With r²SCAN on HSE06 geometries, we obtain for a Cd_Ge center in diamond-cubic Ge (Fd3̄m, #227) (at the experimental lattice constants, -1 charge state, spin-1/2, near-Cs symmetry) (remark: probably depends on the cell's size; sensitive to the k-mesh) an integrated spin density summed over all Cd sites of 0.07 electrons and an integrated spin density summed over all Ge sites of 0.93 electrons. With HSE06, we obtain for the F_N-Cd_Ga complex in wurtzite GaN (P6₃mc, #186) (spin-1/2 center with charge 0 and roughly C1 symmetry) (remark: this charge is never the stable one) an integrated spin density summed over all Cd sites of 0.11 electrons, an integrated spin density summed over all F sites of 0.12 electrons, an integrated spin density summed over all Ga sites of 0.41 electrons and an integrated spin density summed over all N sites of 0.36 electrons.